Relaxed structures from a DFT study of the Ga vacancy at the Ga core of the Lomer edge dislocation in GaP (F-43m)

They can include metastable forms and reference structures, such as a clean host or a free molecule. Learned potentials proposed many of the starting structures, and made any amorphous part.

The defect in the dipole's cell (Ga279P280, charge -1), relaxed in r2SCAN:
559
Lattice="19.1433 -19.3605 -1.9294 19.1434 19.3605 1.9258 0 0 15.4207" pbc="T T T"
P 17.701 -4.76 -0.054
Ga 19.175 -17.298 -0.001
P 17.372 -15.863 -0.001
P 21.189 -15.917 -0.002
Ga 19.661 -11.762 -0.002
Ga 23.494 -11.799 -0.002
Ga 15.917 -11.659 -0.003
Ga 12.158 -11.496 -0.004
P 25.494 -10.454 -0.002
P 21.597 -10.38 -0.003
P 10.212 -10.252 -0.004
P 17.827 -10.323 -0.004
P 14.089 -10.245 -0.005
Ga 8.303 -6.419 0.001
Ga 12.141 -6.399 -0.004
Ga 15.914 -6.252 -0.026
Ga 19.602 -6.194 -0.006
Ga 23.464 -6.213 0.003
Ga 27.386 -6.127 0
Ga 31.33 -6.127 -0.002
P 10.217 -5.161 0
P 6.466 -5.028 0.001
P 13.975 -5 -0.009
P 21.498 -4.837 0.009
P 25.371 -4.777 0.001
P 33.357 -4.773 -0.002
P 29.36 -4.657 -0.003
Ga 9.009 -1.185 0
Ga 11.432 -1.181 -0.001
Ga 5.334 -0.788 0.001
Ga 15.123 -0.767 -0.012
Ga 18.984 -0.761 -0.042
Ga 1.476 -0.714 0.001
Ga 22.84 -0.686 -0.009
Ga 35.878 -0.669 -0.003
Ga 26.786 -0.579 -0.003
Ga 31.927 -0.575 -0.002
P 18.795 -18.646 1.926
Ga 17.589 -14.5 1.926
Ga 21.4 -14.547 1.926
P 23.408 -13.198 1.926
P 19.547 -13.131 1.926
P 15.843 -12.984 1.927
Ga 10.217 -8.96 1.925
Ga 17.83 -8.98 1.924
Ga 21.601 -8.988 1.924
Ga 25.49 -9.026 1.928
Ga 29.352 -9.029 1.926
Ga 14.09 -8.941 1.918
P 8.27 -7.718 1.927
P 12.152 -7.694 1.924
P 15.968 -7.588 1.908
P 19.695 -7.576 1.921
P 23.542 -7.617 1.929
P 27.423 -7.563 1.927
Ga 10.215 -3.879 1.928
Ga 6.585 -3.716 1.928
Ga 13.854 -3.7 1.925
Ga 17.482 -3.469 1.916
Ga 21.294 -3.456 1.926
Ga 25.229 -3.376 1.926
Ga 33.486 -3.374 1.925
Ga 29.354 -3.225 1.925
P 8.458 -2.426 1.927
P 11.97 -2.426 1.927
P 4.925 -2.129 1.928
P 15.511 -2.115 1.92
P 19.302 -2.062 1.931
P 23.157 -2.038 1.927
P 35.566 -2.033 1.925
P 27.161 -1.93 1.926
P 31.558 -1.927 1.925
Ga 7.868 1.837 1.927
Ga 12.571 1.831 1.924
Ga 3.891 2.015 1.928
Ga 16.543 1.995 1.905
Ga 20.393 2.048 1.926
Ga 24.183 2.107 1.923
Ga 34.535 2.123 1.925
Ga 27.711 2.575 1.926
Ga 31.01 2.578 1.925
P 10.207 2.988 1.927
P 5.993 3.332 1.927
P 14.433 3.333 1.924
P 18.382 3.434 1.926
P 22.2 3.478 1.924
P 25.764 3.765 1.926
P 32.952 3.777 1.925
P 29.36 4.125 1.926
Ga 8.268 7.42 1.929
Ga 12.141 7.421 1.933
Ga 16.07 7.544 1.924
Ga 19.907 7.567 1.92
Ga 23.641 7.657 1.909
Ga 27.417 7.849 1.921
P 10.207 8.889 1.931
P 14.071 8.9 1.928
P 17.973 8.96 1.925
P 21.742 9.008 1.922
P 25.474 9.078 1.917
Ga 23.695 13.043 1.927
Ga 16.118 13.146 1.927
Ga 19.975 13.131 1.927
P 18.099 14.529 1.927
P 21.909 14.515 1.927
Ga 19.175 -17.298 3.854
P 17.372 -15.863 3.854
P 21.188 -15.917 3.853
Ga 19.659 -11.76 3.854
Ga 23.493 -11.8 3.853
Ga 15.915 -11.656 3.855
Ga 12.163 -11.488 3.856
P 25.496 -10.459 3.852
P 21.594 -10.379 3.853
P 17.824 -10.321 3.854
P 10.214 -10.25 3.857
P 14.094 -10.232 3.855
Ga 8.298 -6.421 3.854
Ga 12.131 -6.404 3.854
Ga 15.885 -6.294 3.854
Ga 19.599 -6.212 3.853
Ga 23.458 -6.21 3.853
Ga 27.383 -6.127 3.853
Ga 31.329 -6.128 3.853
P 10.209 -5.163 3.854
P 6.465 -5.027 3.855
P 13.965 -5.012 3.854
P 17.669 -4.826 3.853
P 21.482 -4.829 3.853
P 25.364 -4.773 3.853
P 33.356 -4.773 3.853
P 29.359 -4.657 3.853
Ga 9.006 -1.186 3.854
Ga 11.428 -1.184 3.855
Ga 5.333 -0.789 3.856
Ga 15.109 -0.788 3.854
Ga 1.477 -0.714 3.856
Ga 18.956 -0.714 3.854
Ga 22.838 -0.677 3.854
Ga 35.879 -0.669 3.852
Ga 26.788 -0.578 3.853
Ga 31.928 -0.575 3.853
P 7.432 0.517 3.855
P 13 0.517 3.855
P 3.526 0.667 3.856
P 16.907 0.673 3.854
P 20.782 0.71 3.854
P 24.667 0.779 3.854
P 34.054 0.788 3.852
P 28.241 1.293 3.853
P 30.482 1.298 3.853
Ga 10.209 4.452 3.854
Ga 6.154 4.717 3.855
Ga 14.268 4.706 3.855
Ga 18.166 4.794 3.855
Ga 21.98 4.839 3.854
Ga 25.668 5.087 3.853
Ga 33.051 5.101 3.853
Ga 29.364 5.374 3.854
P 8.249 5.972 3.854
P 12.17 5.97 3.855
P 16.158 6.153 3.855
P 20.022 6.208 3.855
P 23.727 6.354 3.854
P 27.425 6.571 3.853
P 31.296 6.585 3.854
Ga 14.081 10.33 3.855
Ga 17.969 10.348 3.855
Ga 21.741 10.346 3.854
Ga 25.486 10.369 3.853
P 16.038 11.741 3.855
P 23.616 11.724 3.854
P 12.148 11.796 3.855
P 19.877 11.759 3.854
Ga 18.281 15.905 3.854
Ga 22.101 15.875 3.854
P 20.281 17.294 3.854
P 18.794 -18.646 5.781
Ga 17.587 -14.5 5.781
Ga 21.397 -14.547 5.781
P 23.405 -13.197 5.781
P 19.545 -13.131 5.781
P 15.84 -12.985 5.782
Ga 10.219 -8.957 5.786
Ga 17.831 -8.98 5.784
Ga 21.601 -8.988 5.782
Ga 25.49 -9.027 5.778
Ga 14.091 -8.94 5.791
P 8.275 -7.71 5.785
P 12.153 -7.692 5.786
P 15.969 -7.587 5.8
P 19.695 -7.576 5.786
P 23.542 -7.618 5.777
P 27.424 -7.565 5.779
Ga 10.215 -3.879 5.782
Ga 6.586 -3.715 5.783
Ga 13.855 -3.7 5.784
Ga 17.482 -3.469 5.79
Ga 21.295 -3.456 5.781
Ga 25.229 -3.376 5.781
Ga 33.486 -3.374 5.78
Ga 29.354 -3.225 5.781
P 8.459 -2.426 5.782
P 11.97 -2.426 5.782
P 4.925 -2.129 5.783
P 15.511 -2.115 5.788
P 19.302 -2.062 5.776
P 23.157 -2.038 5.78
P 35.566 -2.033 5.78
P 27.161 -1.93 5.781
P 31.558 -1.928 5.78
Ga 7.868 1.837 5.783
Ga 12.571 1.831 5.785
Ga 3.891 2.015 5.783
Ga 16.543 1.995 5.804
Ga 20.393 2.048 5.783
Ga 24.183 2.107 5.785
Ga 34.535 2.123 5.78
Ga 27.711 2.575 5.78
Ga 31.01 2.579 5.782
P 10.207 2.988 5.782
P 5.993 3.332 5.783
P 14.433 3.333 5.785
P 18.382 3.434 5.783
P 22.2 3.478 5.785
P 25.764 3.765 5.781
P 32.952 3.777 5.781
P 29.36 4.125 5.781
Ga 8.27 7.417 5.781
Ga 12.142 7.42 5.777
Ga 16.07 7.544 5.785
Ga 19.907 7.567 5.789
Ga 23.642 7.657 5.798
Ga 27.419 7.851 5.785
P 10.207 8.887 5.779
P 14.071 8.9 5.782
P 17.973 8.96 5.784
P 21.742 9.008 5.786
P 25.475 9.078 5.79
Ga 23.693 13.043 5.782
Ga 16.117 13.146 5.782
Ga 19.974 13.13 5.782
P 18.098 14.529 5.782
P 21.908 14.515 5.782
Ga 19.172 -17.298 7.709
P 17.368 -15.863 7.709
P 21.185 -15.917 7.709
Ga 19.66 -11.762 7.709
Ga 23.493 -11.799 7.708
Ga 15.916 -11.658 7.711
Ga 12.157 -11.495 7.712
P 25.493 -10.454 7.709
P 21.596 -10.38 7.71
P 10.212 -10.252 7.712
P 17.826 -10.323 7.712
P 14.088 -10.245 7.713
Ga 8.305 -6.415 7.712
Ga 12.142 -6.397 7.714
Ga 15.915 -6.251 7.733
Ga 19.602 -6.194 7.713
Ga 23.465 -6.214 7.703
Ga 27.386 -6.128 7.706
Ga 31.329 -6.128 7.708
P 10.218 -5.158 7.711
P 6.467 -5.025 7.711
P 13.976 -4.999 7.719
P 21.498 -4.838 7.698
P 25.371 -4.778 7.705
P 33.356 -4.773 7.708
P 29.36 -4.657 7.709
Ga 9.009 -1.184 7.709
Ga 11.433 -1.182 7.71
Ga 5.334 -0.788 7.71
Ga 15.123 -0.768 7.72
Ga 18.984 -0.762 7.749
Ga 1.476 -0.714 7.711
Ga 22.84 -0.686 7.716
Ga 35.878 -0.669 7.707
Ga 26.786 -0.579 7.71
Ga 31.926 -0.575 7.708
P 7.432 0.518 7.711
P 12.998 0.524 7.716
P 3.525 0.667 7.711
P 16.921 0.686 7.744
P 20.788 0.702 7.697
P 24.666 0.775 7.711
P 34.053 0.788 7.707
P 28.238 1.292 7.707
P 30.479 1.297 7.708
Ga 10.198 4.458 7.707
Ga 6.15 4.718 7.71
Ga 14.24 4.73 7.702
Ga 18.161 4.778 7.725
Ga 21.945 4.779 7.749
Ga 25.656 5.077 7.716
Ga 33.047 5.1 7.709
Ga 29.357 5.371 7.709
P 8.242 5.976 7.709
P 12.151 5.986 7.702
P 16.152 6.149 7.711
P 20.015 6.196 7.718
P 23.697 6.316 7.731
P 27.415 6.565 7.712
P 31.29 6.583 7.708
Ga 10.21 10.329 7.708
Ga 14.079 10.329 7.71
Ga 17.967 10.35 7.712
Ga 21.74 10.352 7.713
Ga 25.492 10.381 7.713
P 16.036 11.741 7.71
P 23.616 11.728 7.71
P 12.148 11.796 7.71
P 19.875 11.762 7.71
Ga 18.281 15.905 7.709
Ga 22.101 15.875 7.709
P 20.281 17.294 7.709
P 17.701 -4.761 7.76
P 18.793 -18.646 9.637
Ga 17.587 -14.501 9.637
Ga 21.397 -14.548 9.636
P 23.404 -13.197 9.636
P 19.545 -13.133 9.637
P 15.84 -12.987 9.637
Ga 10.219 -8.957 9.639
Ga 17.838 -8.976 9.639
Ga 21.604 -8.984 9.636
Ga 25.486 -9.02 9.637
Ga 29.352 -9.031 9.636
Ga 14.089 -8.944 9.639
P 8.277 -7.708 9.639
P 12.154 -7.693 9.639
P 15.968 -7.595 9.644
P 19.702 -7.571 9.639
P 23.54 -7.608 9.638
P 27.423 -7.562 9.635
Ga 10.229 -3.875 9.637
Ga 6.589 -3.714 9.638
Ga 13.882 -3.679 9.644
Ga 21.28 -3.436 9.601
Ga 25.237 -3.38 9.633
Ga 33.487 -3.374 9.636
Ga 29.355 -3.223 9.637
P 8.465 -2.429 9.635
P 11.984 -2.416 9.64
P 4.928 -2.128 9.638
P 23.18 -2.062 9.628
P 35.566 -2.033 9.635
P 27.165 -1.932 9.635
P 31.559 -1.928 9.635
Ga 7.863 1.84 9.638
Ga 12.536 1.848 9.64
Ga 3.888 2.016 9.639
Ga 34.53 2.123 9.635
Ga 27.695 2.569 9.635
Ga 30.999 2.576 9.639
P 10.188 2.996 9.635
P 5.988 3.333 9.638
P 14.37 3.371 9.623
P 18.353 3.403 9.64
P 25.739 3.748 9.64
P 32.944 3.774 9.636
P 29.346 4.12 9.636
Ga 8.266 7.42 9.637
Ga 12.138 7.422 9.635
Ga 16.066 7.54 9.64
Ga 19.903 7.567 9.643
Ga 23.643 7.663 9.643
Ga 27.416 7.85 9.638
P 10.205 8.889 9.636
P 14.069 8.9 9.637
P 17.969 8.959 9.639
P 21.739 9.009 9.639
P 25.475 9.082 9.64
Ga 23.695 13.046 9.637
Ga 16.116 13.146 9.638
Ga 19.974 13.133 9.638
P 18.098 14.53 9.637
P 21.908 14.517 9.637
Ga 17.572 -3.324 9.705
P 15.531 -2.079 9.661
P 19.442 -1.921 9.748
Ga 20.293 1.879 9.711
Ga 16.443 2.032 9.697
Ga 24.152 2.086 9.65
P 22.117 3.37 9.684
Ga 19.172 -17.298 11.564
P 17.368 -15.864 11.564
P 21.186 -15.917 11.564
Ga 19.661 -11.761 11.564
Ga 23.493 -11.798 11.564
Ga 15.917 -11.659 11.564
Ga 12.157 -11.496 11.564
P 25.493 -10.453 11.564
P 21.596 -10.378 11.564
P 10.212 -10.253 11.564
P 17.827 -10.324 11.564
P 14.089 -10.245 11.564
Ga 8.306 -6.412 11.565
Ga 12.142 -6.397 11.565
Ga 15.911 -6.259 11.564
Ga 19.624 -6.184 11.564
Ga 23.448 -6.193 11.563
Ga 27.384 -6.126 11.564
Ga 31.329 -6.127 11.563
P 10.22 -5.156 11.566
P 6.468 -5.024 11.566
P 13.978 -5 11.565
P 17.701 -4.785 11.563
P 21.496 -4.798 11.564
P 25.371 -4.775 11.563
P 33.356 -4.773 11.563
P 29.36 -4.657 11.563
Ga 9.002 -1.191 11.566
Ga 11.428 -1.179 11.566
Ga 5.334 -0.787 11.566
Ga 1.476 -0.713 11.566
Ga 15.146 -0.677 11.564
Ga 22.755 -0.734 11.564
Ga 35.876 -0.669 11.563
Ga 26.759 -0.585 11.563
Ga 31.923 -0.575 11.563
P 20.5 0.299 11.565
P 7.432 0.517 11.566
P 12.967 0.542 11.566
P 3.525 0.667 11.566
P 24.603 0.739 11.564
P 16.926 0.761 11.565
P 34.05 0.788 11.562
P 28.221 1.287 11.562
P 30.466 1.29 11.563
Ga 10.194 4.459 11.565
Ga 6.148 4.718 11.566
Ga 14.234 4.727 11.565
Ga 18.159 4.766 11.565
Ga 21.952 4.796 11.565
Ga 25.655 5.076 11.564
Ga 33.047 5.098 11.563
Ga 29.353 5.368 11.563
P 8.239 5.978 11.566
P 12.147 5.987 11.565
P 16.15 6.144 11.565
P 20.009 6.195 11.565
P 23.702 6.324 11.564
P 27.414 6.563 11.564
P 31.287 6.577 11.563
Ga 14.078 10.33 11.565
Ga 17.966 10.35 11.565
Ga 21.74 10.353 11.564
Ga 25.492 10.383 11.564
P 16.035 11.742 11.565
P 23.616 11.729 11.565
P 12.147 11.796 11.565
P 19.874 11.762 11.565
Ga 18.282 15.906 11.565
Ga 22.103 15.876 11.565
P 20.282 17.295 11.564
Ga 17.57 -3.324 13.421
P 19.441 -1.92 13.379
Ga 20.294 1.879 13.418
Ga 16.443 2.033 13.433
P 22.117 3.37 13.446
P 18.794 -18.646 13.492
Ga 17.588 -14.501 13.491
Ga 21.398 -14.548 13.491
P 23.406 -13.197 13.491
P 19.546 -13.132 13.491
P 15.84 -12.987 13.491
Ga 10.219 -8.958 13.491
Ga 17.839 -8.976 13.489
Ga 21.604 -8.984 13.492
Ga 25.487 -9.02 13.491
Ga 29.352 -9.03 13.493
Ga 14.09 -8.944 13.489
P 8.277 -7.709 13.491
P 12.154 -7.693 13.49
P 15.969 -7.595 13.484
P 19.702 -7.571 13.488
P 23.541 -7.608 13.489
P 27.424 -7.562 13.492
Ga 10.227 -3.876 13.494
Ga 6.588 -3.716 13.495
Ga 13.881 -3.681 13.486
Ga 21.28 -3.435 13.525
Ga 25.237 -3.38 13.494
Ga 33.487 -3.374 13.491
Ga 29.355 -3.222 13.49
P 8.464 -2.43 13.495
P 11.983 -2.417 13.491
P 4.928 -2.128 13.494
P 15.53 -2.079 13.468
P 23.18 -2.062 13.499
P 35.567 -2.033 13.491
P 27.165 -1.931 13.491
P 31.559 -1.928 13.491
Ga 7.863 1.84 13.493
Ga 12.536 1.849 13.491
Ga 3.888 2.016 13.494
Ga 24.152 2.086 13.478
Ga 34.53 2.123 13.49
Ga 27.694 2.568 13.491
Ga 30.999 2.576 13.488
P 10.188 2.996 13.496
P 5.988 3.333 13.493
P 14.37 3.372 13.507
P 18.353 3.403 13.491
P 25.738 3.747 13.487
P 32.943 3.773 13.489
P 29.345 4.119 13.49
Ga 8.266 7.421 13.494
Ga 12.138 7.422 13.495
Ga 16.066 7.54 13.49
Ga 19.903 7.567 13.487
Ga 23.643 7.663 13.486
Ga 27.416 7.85 13.49
P 10.204 8.89 13.494
P 14.069 8.9 13.493
P 17.969 8.959 13.492
P 21.739 9.009 13.49
P 25.476 9.082 13.489
Ga 23.696 13.047 13.491
Ga 16.117 13.146 13.492
Ga 19.974 13.133 13.492
P 18.098 14.53 13.492
P 21.909 14.517 13.492
P 7.432 0.517 15.42
P 12.997 0.524 15.414
P 3.525 0.667 15.422
P 16.921 0.686 15.386
P 20.787 0.702 15.433
P 24.666 0.776 15.418
P 34.053 0.788 15.418
P 28.238 1.292 15.42
P 30.478 1.297 15.418
Ga 10.198 4.459 15.424
Ga 6.15 4.718 15.421
Ga 14.24 4.731 15.429
Ga 18.16 4.779 15.405
Ga 21.944 4.779 15.38
Ga 25.655 5.076 15.411
Ga 33.047 5.098 15.416
Ga 29.355 5.368 15.416
P 8.242 5.977 15.422
P 12.151 5.986 15.429
P 16.152 6.149 15.42
P 20.014 6.196 15.412
P 23.696 6.315 15.398
P 27.414 6.563 15.415
P 31.288 6.578 15.416
Ga 14.079 10.33 15.42
Ga 17.967 10.35 15.418
Ga 21.74 10.352 15.416
Ga 25.493 10.382 15.415
P 16.036 11.741 15.42
P 23.616 11.728 15.418
P 12.148 11.796 15.421
P 19.875 11.762 15.419
Ga 18.282 15.906 15.42
Ga 22.103 15.876 15.42
P 20.282 17.295 15.42
